Computed values

hexagonal K₁₀N₃I (space group P-6m2, no. 187) was studied in PBEsol, where its cell volume per atom equals 36.3 Å3/atom.
ZrMoN2 (space group P-3m1) was studied in PBE, where its cell volume per atom equals 11.3 Å3/atom.
Within rev-vdW-DF2, InB3N4 (space group Pmm2) is found to have a cell volume per atom of 11.4 Å3/atom.
Within PBE, PbGe3SeSTe2 (space group Pm) is found to have a cell volume per atom of 27.3 Å3/atom.
Within MACE-MPA-0 (machine-learned potential), SnSi2CGe2 (space group Imm2) (+2.4% biaxial strain in the (100) plane) is found to have a cell volume per atom of 20.1 Å3/atom.
tetragonal CSiO₄ (space group I4₁md, no. 109) was studied in PBEsol, where its cell volume per atom equals 9.5 Å3/atom.
hexagonal MoWSe₄ (space group P-6m2, no. 187) was studied in optB88-vdW, where its cell volume per atom equals 21.3 Å3/atom.
hexagonal InY₂P₃ (space group P-6m2, no. 187) was studied in PBEsol, where its cell volume per atom equals 22.0 Å3/atom.